Within r2SCAN+rVV10, the reaction Zr* + TaCl5(g) → [1 Ta in Zr's place, with 1 Cl adsorbed]* + ZrCl4(g) at a top Zr atom (originally bonded to 6 O) on adsorbate-free m-ZrO2(-111) (cell area 1.33 nm²) (remark: not checked against measurements) is found to have a calculated reaction energy of the conversion reaction of -1.33 eV. The reaction Hf* + 2 BF3(g) → [2 B in Hf's place, with 2 F adsorbed]* + HfF4(g) at a top Hf atom (originally bonded to 6 O) on adsorbate-free m-HfO2(-111) (cell area 1.31 nm²) was studied in rev-vdW-DF2//r2SCAN+rVV10 (remark: not checked against measurements), where its calculated reaction energy of the conversion reaction equals -1.91 eV. Within HSE06-D3(BJ)//r2SCAN+rVV10, the reaction Mg* + WF6(g) → [1 W in Mg's place, with 4 F adsorbed]* + MgF2(g) at a top Mg atom (originally bonded to 5 O) on bare MgO(100) (1.41 nm² cell) (remark: not checked against measurements; the new atom lies far from the old one's site) is found to have a calculated reaction energy of the conversion reaction of -0.99 eV. The reaction Zn* + SiBr4(g) → [1 Si in Zn's place, with 2 Br adsorbed]* + ZnBr2(g) at a top Zn atom (originally bonded to 3 O) on clean (10-10) facet of wurtzite-structure ZnO (cell area 1.34 nm²) was studied in HSE06-D3(BJ)//r2SCAN+rVV10 (remark: not checked against measurements), where its calculated reaction energy of the conversion reaction equals -3.94 eV. The reaction Ga* + AlCl3(g) → [1 Al in Ga's place]* + GaCl3(g) at a top Ga atom (originally bonded to 3 O) on bare beta-Ga2O3(010) (cell area 1.37 nm²) was studied in rev-vdW-DF2//r2SCAN+rVV10 (remark: not checked against measurements; the surface is metastable, as it has a lower form), where its calculated reaction energy of the conversion reaction equals -1.15 eV.